According to WC, MoPtAl2 [P4/mmm] (-3% isotropic strain within the (001) plane) has an average DOS within approximately ±0.2 eV of the Fermi level of 0.771 states/eV per atom and a Fermi-surface average of vF of 2.942 10⁵ m/s.
At the AM05 level, Rh5Ni [P4/mmm] shows an average DOS within approximately ±0.2 eV of the Fermi level of 1.447 states/eV per atom.
At the HSE06 level, MgRh5 [P-62m] (-1% isotropic strain within the (0001) plane) shows an average DOS within approximately ±0.2 eV of the Fermi level of 0.590 states/eV per atom, a strain energy per atom of 3.994 meV atom⁻¹ and a mean in-plane stress (negative in compression) of -4.688 GPa.
At the GGA-PBEsol level, SnSiC [Imm2] shows an average DOS within approximately ±0.2 eV of the Fermi level of 0.210 states/eV per atom.
According to LDA, B2 VRu has an average DOS within approximately ±0.2 eV of the Fermi level of 1.550 states/eV per atom and a Fermi-surface average of vF of 3.142 10⁵ m/s.
At the HSE06+D3(BJ) level, TiMoS3Se [P3m1] shows an average DOS within approximately ±0.2 eV of the Fermi level of 0.180 states/eV per atom, an arithmetic mean of the Voigt and Reuss shear moduli of 38.62 GPa, an E_VRH of 96.28 GPa, a single-crystal elastic constant C11 of 206.3 GPa, a single-crystal elastic constant C12 of 60.40 GPa and a single-crystal elastic constant C13 of 13.10 GPa.
At the v2-sregTM level, WTlOBr4 [C2/m] (+1.6% biaxial strain in the (100) plane, other dimensions held) shows an average DOS within approximately ±0.2 eV of the Fermi level of 0.903 states/eV per atom.
At the r²SCAN level, ZrAgAl [I4mm] shows an average DOS within approximately ±0.2 eV of the Fermi level of 0.432 states/eV per atom, a Fermi-surface average of vF of 4.903 10⁵ m/s, an unscreened plasma energy averaged over polarisation directions of 4.201 eV, an unscreened plasma energy in the basal plane of 4.395 eV, an intraband plasma energy for polarisation parallel to the c axis of 3.784 eV and a ρ0λ averaged over transport directions of 16.05 10⁻¹⁶ Ω m².
According to r²SCAN, MoSi2-type Au2Al [I4/mmm] has an average DOS within approximately ±0.2 eV of the Fermi level of 0.225 states/eV per atom and a Fermi-surface average of vF of 12.26 10⁵ m/s.
At the r2SCAN+SOC level, PtTe2 [Pnnm] shows an average DOS within approximately ±0.2 eV of the Fermi level of 0.647 states/eV per atom.
According to r²SCAN, Mg4TaO5 [I4/m] has an average DOS within approximately ±0.2 eV of the Fermi level of 0.508 states/eV per atom.
At the OFR2 level, Sc2HfCdC [P4/mmm] (using the Sc2HfInC cell parameters) shows an average DOS within approximately ±0.2 eV of the Fermi level of 0.541 states/eV per atom.